Calculated properties

Within r2SCAN, for the best-conducting or the mean polarisation, CaMgHg2 (Fm-3m) is found to have a ħω_p of the lowest plasmon (most conductive polarisation or polarisation average) of 9.53 eV.

SrPd2 (P63/mmc) was studied in r2SCAN, for the best-conducting or the mean polarisation (remark: above a zero of ε1 at 0.40 eV that is too damped to count), where its ħω_p of the lowest plasmon (most conductive polarisation or polarisation average) equals 8.23 eV.

KZr2Te3 (P-6m2) was studied in r2SCAN+rVV10, for the best-conducting or the mean polarisation, where its ħω_p of the lowest plasmon (most conductive polarisation or polarisation average) equals 15.32 eV.

BaCuSn2 (Cmcm) was studied in r2SCAN, for the best-conducting or the mean polarisation, where its ħω_p of the lowest plasmon (most conductive polarisation or polarisation average) equals 11.38 eV.